DFT results

Ti4N (titanium nitride) [Cmmm, #65], neutral nitrogen self-interstitial (N(i)), Ti-rich limit, 30-atom supercell by r2SCAN+rVV10 -> formation energy -0.17 eV
LaZrNi4Ga2 intermetallic [P-6m2, #187], gallium-site lead (Pb(Ga)), 1 of 8 replaced by DFT-r2SCAN -> density of electronic states g(E) within roughly 0.4 eV on either side of the Fermi level 0.674 states/eV per atom
MgTi2C (magnesium titanium carbide) [R3m, #160] by DFT (LDA) (remark: doubtful: it includes the strain energy of another functional's geometry) -> ΔHf -0.49 eV atom⁻¹
Y3RhAgPdGa3 [P-6, #174] by LAK -> density of electronic states g(E) within roughly 0.4 eV on either side of the Fermi level 0.661 states/eV per atom